Calculated properties

crystal, system, functional, remark, result
the reaction cyclo[CH2CH2CH2CH2CH2]* → cyclo[CH2CH2CH2CH2CH]* + H* on Ru(0001), -, RPBE//rev-vdW-DF2, not checked against measurements, ΔE of reaction with adsorbates at infinite separation 0.31 eV
"loss of one I atom from adsorbed SiF3I to the surface, forming SiF3* and I*, on Si-terminated NbSi2(10-12)", -, optB88-vdW//rev-vdW-DF2, not checked against measurements, ΔE of reaction with adsorbates at infinite separation -1.28 eV
F-terminated α-Al2O3(0001) (15.3 F/nm²), "ligand transfer F* + BCl3 → Cl* + BFCl2, which hands Cl to a top Al atom (originally bonded to 3 O and 3 F; already with 1 Cl in place of as many F), periodic surface cell, 1.37 nm² in area", RPBE//r2SCAN+rVV10, not checked against measurements; a surface atom is also pulled from its site, E(adsorbed products) − E(separated reactants) 1.95 eV
RuCl2(a) + H(a) → RuCl(a) + HCl(a) on RuAl(100) (Al-terminated), -, RPBE//rev-vdW-DF2, this method puts whole depositions too far uphill, ΔE of reaction with adsorbates at infinite separation 1.02 eV
C2H4* dissociation to 2 CH2* on the Si termination of TaSi2(10-12), -, RPBE//rev-vdW-DF2, not checked against measurements; the surface itself rearranges, ΔE of reaction with adsorbates at infinite separation 0.01 eV
CCHCHCHCCHCH2CO(a) → CCHCHCHCCCH2CO(a) + H(a) on the Rh(211) facet, -, r2SCAN+rVV10//rev-vdW-DF2, not checked against measurements; the slab's lower magnetic state isn't used, ΔE of reaction with adsorbates at infinite separation -0.23 eV
C–O bond scission of adsorbed CO to C* and O* on Mo(321), -, RPBE//rev-vdW-DF2, not checked against measurements, ΔE of reaction with adsorbates at infinite separation -1.21 eV
reaction SiI* + H* → HI* + Si* on Si-terminated ZrSi2(021) (axes c < a < b), -, RPBE//rev-vdW-DF2, not checked against measurements, ΔE of reaction with adsorbates at infinite separation 1.57 eV